Relaxed structures from a DFT study of AlAs (F-43m); in biaxial tension in (110)

They can include metastable forms, forms that only their symmetry keeps from distorting, and reference structures, such as a clean host or a free molecule. Many lattices were held, and may come from another functional.

The crystal (AlAs), relaxed in r2SCAN with its biaxial tensile strain held at 0.8% and its other strains free:
{"group": "Imm2", "cell": {"a": 3.995, "b": 4.045, "c": 5.721}, "sites": [["Al", "2a", 0, 0, 0.9992], ["As", "2b", 0, 0.5, 0.7508]]}

The crystal (AlAs), relaxed in r2SCAN with its biaxial tensile strain held at 2% and its other strains free:
{"group": "Imm2", "cell": {"a": 3.971, "b": 4.093, "c": 5.789}, "sites": [["Al", "2a", 0, 0, 0.9981], ["As", "2b", 0, 0.5, 0.7519]]}

The crystal (AlAs), relaxed in r2SCAN with its biaxial tensile strain held at 4% and its other strains free:
{"group": "Imm2", "cell": {"a": 3.937, "b": 4.173, "c": 5.902}, "sites": [["Al", "2a", 0, 0, 0.9968], ["As", "2b", 0, 0.5, 0.7532]]}

The crystal (AlAs), relaxed in r2SCAN with its biaxial tensile strain held at 6% and its other strains free:
{"group": "Imm2", "cell": {"a": 3.911, "b": 4.254, "c": 6.016}, "sites": [["Al", "2b", 0, 0.5, 0.9961], ["As", "2a", 0, 0, 0.7539]]}

The crystal (AlAs), relaxed in r2SCAN with its biaxial tensile strain held at 8% and its other strains free:
{"group": "Imm2", "cell": {"a": 3.89, "b": 4.334, "c": 6.129}, "sites": [["Al", "2a", 0, 0, 0.9958], ["As", "2b", 0, 0.5, 0.7542]]}

The crystal (AlAs), relaxed in r2SCAN with its biaxial tensile strain held at 10% and its other strains free:
{"group": "Imm2", "cell": {"a": 3.873, "b": 4.414, "c": 6.243}, "sites": [["Al", "2a", 0, 0, 0.9961], ["As", "2b", 0, 0.5, 0.7539]]}

The crystal (AlAs), relaxed in r2SCAN with its biaxial tensile strain held at 12% and its other strains free:
{"group": "Imm2", "cell": {"a": 3.861, "b": 4.495, "c": 6.356}, "sites": [["Al", "2a", 0, 0, 0.9968], ["As", "2b", 0, 0.5, 0.7532]]}

The crystal (AlAs), relaxed in r2SCAN with its biaxial tensile strain held at 14% and its other strains free:
{"group": "Imm2", "cell": {"a": 3.849, "b": 4.575, "c": 6.47}, "sites": [["Al", "2b", 0, 0.5, 0.9976], ["As", "2a", 0, 0, 0.7524]]}

The crystal (AlAs), relaxed in r2SCAN with its biaxial tensile strain held at 16% and its other strains free:
{"group": "Imm2", "cell": {"a": 3.846, "b": 4.655, "c": 6.583}, "sites": [["Al", "2a", 0, 0, 0.9996], ["As", "2b", 0, 0.5, 0.7504]]}

The crystal (AlAs), relaxed in r2SCAN with its biaxial tensile strain held at 20% and its other strains free:
{"group": "Imm2", "cell": {"a": 3.836, "b": 4.816, "c": 6.81}, "sites": [["Al", "2a", 0, 0, 0.0042], ["As", "2b", 0, 0.5, 0.7458]]}

The crystal (AlAs), relaxed in r2SCAN with its biaxial tensile strain held at 22% and its other strains free:
{"group": "Imm2", "cell": {"a": 3.837, "b": 4.896, "c": 6.924}, "sites": [["Al", "2b", 0, 0.5, 0.0073], ["As", "2a", 0, 0, 0.7427]]}

The crystal (AlAs), relaxed in r2SCAN with its biaxial tensile strain held at 18% and its other strains free:
{"group": "Imm2", "cell": {"a": 3.84, "b": 4.735, "c": 6.697}, "sites": [["Al", "2a", 0, 0, 0.0017], ["As", "2b", 0, 0.5, 0.7483]]}

The crystal (AlAs), relaxed in PBEsol with its biaxial tensile strain held at 0.8% and its other strains free:
{"group": "Imm2", "cell": {"a": 3.993, "b": 4.045, "c": 5.721}, "sites": [["Al", "2a", 0, 0, 0.9991], ["As", "2b", 0, 0.5, 0.7509]]}

The crystal (AlAs), relaxed in PBEsol with its biaxial tensile strain held at 2% and its other strains free:
{"group": "Imm2", "cell": {"a": 3.967, "b": 4.093, "c": 5.789}, "sites": [["Al", "2b", 0, 0.5, 0.9979], ["As", "2a", 0, 0, 0.7521]]}

The crystal (AlAs), relaxed in PBEsol with its biaxial tensile strain held at 4% and its other strains free:
{"group": "Imm2", "cell": {"a": 3.929, "b": 4.173, "c": 5.902}, "sites": [["Al", "2b", 0, 0.5, 0.9964], ["As", "2a", 0, 0, 0.7536]]}

The crystal (AlAs), relaxed in PBEsol with its biaxial tensile strain held at 6% and its other strains free:
{"group": "Imm2", "cell": {"a": 3.899, "b": 4.254, "c": 6.016}, "sites": [["Al", "2b", 0, 0.5, 0.9955], ["As", "2a", 0, 0, 0.7545]]}

The crystal (AlAs), relaxed in PBEsol with its biaxial tensile strain held at 8% and its other strains free:
{"group": "Imm2", "cell": {"a": 3.877, "b": 4.334, "c": 6.129}, "sites": [["Al", "2b", 0, 0.5, 0.9951], ["As", "2a", 0, 0, 0.7549]]}

The crystal (AlAs), relaxed in PBEsol with its biaxial tensile strain held at 10% and its other strains free:
{"group": "Imm2", "cell": {"a": 3.858, "b": 4.414, "c": 6.243}, "sites": [["Al", "2b", 0, 0.5, 0.9951], ["As", "2a", 0, 0, 0.7549]]}

The crystal (AlAs), relaxed in PBEsol with its biaxial tensile strain held at 12% and its other strains free:
{"group": "Imm2", "cell": {"a": 3.843, "b": 4.495, "c": 6.356}, "sites": [["Al", "2a", 0, 0, 0.9957], ["As", "2b", 0, 0.5, 0.7543]]}

The crystal (AlAs), relaxed in PBEsol with its biaxial tensile strain held at 14% and its other strains free:
{"group": "Imm2", "cell": {"a": 3.829, "b": 4.575, "c": 6.47}, "sites": [["Al", "2a", 0, 0, 0.9962], ["As", "2b", 0, 0.5, 0.7538]]}

The crystal (AlAs), relaxed in PBEsol with its biaxial tensile strain held at 16% and its other strains free:
{"group": "Imm2", "cell": {"a": 3.82, "b": 4.655, "c": 6.583}, "sites": [["Al", "2b", 0, 0.5, 0.9977], ["As", "2a", 0, 0, 0.7523]]}

The crystal (AlAs), relaxed in PBEsol with its biaxial tensile strain held at 20% and its other strains free:
{"group": "Imm2", "cell": {"a": 3.807, "b": 4.816, "c": 6.81}, "sites": [["Al", "2b", 0, 0.5, 0.0017], ["As", "2a", 0, 0, 0.7483]]}

The crystal (AlAs), relaxed in PBEsol with its biaxial tensile strain held at 22% and its other strains free:
{"group": "Imm2", "cell": {"a": 3.799, "b": 4.896, "c": 6.924}, "sites": [["Al", "2a", 0, 0, 0.0041], ["As", "2b", 0, 0.5, 0.7459]]}

The crystal (AlAs), relaxed in PBEsol with its biaxial tensile strain held at 18% and its other strains free:
{"group": "Imm2", "cell": {"a": 3.813, "b": 4.735, "c": 6.697}, "sites": [["Al", "2a", 0, 0, 0.9996], ["As", "2b", 0, 0.5, 0.7504]]}

The crystal (AlAs), relaxed in RPBE with its biaxial tensile strain held at 0.8% and its other strains free:
{"group": "Imm2", "cell": {"a": 4.062, "b": 4.112, "c": 5.815}, "sites": [["Al", "2a", 0, 0, 0.9992], ["As", "2b", 0, 0.5, 0.7508]]}

The crystal (AlAs), relaxed in RPBE with its biaxial tensile strain held at 2% and its other strains free:
{"group": "Imm2", "cell": {"a": 4.039, "b": 4.161, "c": 5.884}, "sites": [["Al", "2a", 0, 0, 0.9982], ["As", "2b", 0, 0.5, 0.7518]]}

The crystal (AlAs), relaxed in RPBE with its biaxial tensile strain held at 4% and its other strains free:
{"group": "Imm2", "cell": {"a": 4.007, "b": 4.242, "c": 5.999}, "sites": [["Al", "2a", 0, 0, 0.9971], ["As", "2b", 0, 0.5, 0.7529]]}

The crystal (AlAs), relaxed in RPBE with its biaxial tensile strain held at 6% and its other strains free:
{"group": "Imm2", "cell": {"a": 3.982, "b": 4.324, "c": 6.115}, "sites": [["Al", "2a", 0, 0, 0.9965], ["As", "2b", 0, 0.5, 0.7535]]}

The crystal (AlAs), relaxed in RPBE with its biaxial tensile strain held at 8% and its other strains free:
{"group": "Imm2", "cell": {"a": 3.962, "b": 4.405, "c": 6.23}, "sites": [["Al", "2a", 0, 0, 0.9963], ["As", "2b", 0, 0.5, 0.7537]]}

The crystal (AlAs), relaxed in RPBE with its biaxial tensile strain held at 10% and its other strains free:
{"group": "Imm2", "cell": {"a": 3.946, "b": 4.487, "c": 6.346}, "sites": [["Al", "2a", 0, 0, 0.9967], ["As", "2b", 0, 0.5, 0.7533]]}

The crystal (AlAs), relaxed in RPBE with its biaxial tensile strain held at 12% and its other strains free:
{"group": "Imm2", "cell": {"a": 3.934, "b": 4.569, "c": 6.461}, "sites": [["Al", "2a", 0, 0, 0.9975], ["As", "2b", 0, 0.5, 0.7525]]}

The crystal (AlAs), relaxed in RPBE with its biaxial tensile strain held at 14% and its other strains free:
{"group": "Imm2", "cell": {"a": 3.923, "b": 4.65, "c": 6.576}, "sites": [["Al", "2b", 0, 0.5, 0.9983], ["As", "2a", 0, 0, 0.7517]]}

The crystal (AlAs), relaxed in RPBE with its biaxial tensile strain held at 18% and its other strains free:
{"group": "Imm2", "cell": {"a": 3.913, "b": 4.813, "c": 6.807}, "sites": [["Al", "2a", 0, 0, 0.0024], ["As", "2b", 0, 0.5, 0.7476]]}

The crystal (AlAs), relaxed in RPBE with its biaxial tensile strain held at 20% and its other strains free:
{"group": "Imm2", "cell": {"a": 3.91, "b": 4.895, "c": 6.922}, "sites": [["Al", "2a", 0, 0, 0.005], ["As", "2b", 0, 0.5, 0.745]]}

The crystal (AlAs), relaxed in RPBE with its biaxial tensile strain held at 16% and its other strains free:
{"group": "Imm2", "cell": {"a": 3.917, "b": 4.732, "c": 6.692}, "sites": [["Al", "2a", 0, 0, 0.0002], ["As", "2b", 0, 0.5, 0.7498]]}
